Simulation summary

Calculations on Ir replacing Pt in B20 AlPt (1/16 substitution) with DFT-LDA yield an average DOS within approximately ±0.4 eV of the Fermi level of 0.289 states/eV per atom.
Calculations on W replacing Mo (next to 4 Se and 2 Te) in a sheet of VMo2Se5Te (1/6 substitution) with HSEsol yield a computed widest DOS gap near the Fermi level EF of 0.680 eV, a computed gap between the highest occupied and lowest unoccupied levels of 0.680 eV, a total spin magnetic moment of the cell of 3 Bohr magnetons and a largest atomic spin magnetic moment of 1.254 Bohr magnetons.
Calculations on P replacing Te (next to 5 Mn) in AlMn3Te6 [#1] (1/18 substitution) with DFT (PBEsol) yield an average DOS within approximately ±0.4 eV of the Fermi level of 0.592 states/eV per atom, a degree of spin polarisation around EF of -7.39 %, a total spin magnetic moment of the cell of 27.38 Bohr magnetons and a largest atomic spin magnetic moment of 3.430 Bohr magnetons.
Calculations on a (10-10)-oriented film of SnTi6Sb2 (around 12 Å in thickness, indices relative to the ordered structure's axes, outermost Ti exchanged for Hf) with DFT (PBEsol) (remark: doubtful: the cells may be in different spin or electronic states, so their differences needn't come from the stated change) yield an electron work function of 3.93 eV.
With DFT (r2SCAN), we obtain for In3Ga2P2Sb3 [R3m] a computed energy band gap of 0.00 eV.
With DFT (r2SCAN), we obtain for neutral Ge on the Co site in ZnNiCoGe [#216] (pure-element reservoirs, 32-atom supercell) a formation energy of 2.65 eV.
With DFT (PBEsol), we obtain for a (001)-oriented surface of Au6Pd5Cr [#71] (6.0 Å thick) (remark: not the ground state) an electron work function of 5.31 eV.
Calculations on a (11-20)-oriented surface of Al2GaN2P [#156] (8.3 Å thick) with DFT (PBEsol) yield a computed energy band gap of 0.46 eV.
Calculations on As replacing Si in Sc4Si3 [#220] (1/12 substitution) with SevenNet-l3i5 (machine-learned potential) yield a substitution energy of -1.22 eV.
Calculations on MoCr3C2 [#42] with SevenNet-l3i5 (machine-learned potential) yield a polycrystalline transverse sound velocity of 3.713 km/s and a θD from elastic constants of 580.7 K.
With hybrid DFT (HSE06), we obtain for Pd4LaGe2 [#136] a computed energy band gap of 0.00 eV.
With DFT (r2SCAN), we obtain for In2Zr3HfMg2 [#69] an average distance d_avg from Hf to the 12 nearest atoms of 3.130 Å.
Calculations on As replacing Te (next to 1 Au and 2 Sb) in AuBaSbTe3 [#11] (1/12 substitution) with hybrid DFT (HSE06) yield a computed widest DOS gap near the Fermi level EF of 0.379 eV and a computed gap between the highest occupied and lowest unoccupied levels of 0.000 eV.
With DFT (PBEsol), we obtain for Sb replacing Zn in ZnRa2TeO6 [#225] (1/4 substitution) a substitution energy of 0.67 eV.
Calculations on Al3Co [#63] with rSCAN yield an average DOS within approximately ±0.4 eV of the Fermi level of 0.287 states/eV per atom.
Calculations on Cu substituting for Ti in geikielite (MgTiO3) [R-3] (1 in 14) with r²SCAN0 yield a total spin magnetic moment of the cell of 1 Bohr magnetons.
With DFT (r2SCAN), we obtain for Ge replacing Al in AlCo4La [#187] (1/6 substitution) an average DOS within approximately ±0.4 eV of the Fermi level of 0.908 states/eV per atom, a degree of spin polarisation around EF of -52.42 %, a total spin magnetic moment of the cell of 31.89 Bohr magnetons and a largest atomic spin magnetic moment of 1.844 Bohr magnetons.
With DFT (r2SCAN), we obtain for Na2ScSbSe4 [P2/m] (remark: doubtful) a CBM effective mass of 0.35 m_0.
With r²SCAN+D3(BJ)-ATM, we obtain for Mo replacing W in tungsten dinitride [#227] (1/8 substitution) a computed widest DOS gap near the Fermi level EF of 0.876 eV and a computed gap between the highest occupied and lowest unoccupied levels of 0.876 eV.
With MACE-MPA-0 (machine-learned potential), we obtain for a (001)-oriented surface of Pd8Ti [#139] (3.9 Å thick) a specific surface energy of 1.50 J m-2.
Calculations on a (100)-oriented surface of NiRhYB2C [#119] (5.4 Å thick) with MACE-MPA-0 (machine-learned potential) yield a specific surface energy of 1.91 J m-2.
Calculations on CrAu12In3 [P4/mmm] with DFT (PBEsol) yield an average DOS within approximately ±0.4 eV of the Fermi level of 0.378 states/eV per atom, a degree of spin polarisation around EF of -0.49 % and a largest atomic spin magnetic moment of 3.738 Bohr magnetons.
Calculations on Rh replacing Ge in chalcopyrite magnesium germanium phosphide (1/8 substitution) with optB88-vdW (remark: doubtful: the moment doesn't fit the electron count, so bands are partly filled on this k-mesh) yield a total spin magnetic moment of the cell of 0.897 Bohr magnetons and a largest atomic spin magnetic moment of 0.268 Bohr magnetons.
Calculations on CrNa3O4 [#121] with DFT (PBEsol) (remark: without LO-TO splitting) yield a top zone-centre optical mode of 809 cm^-1.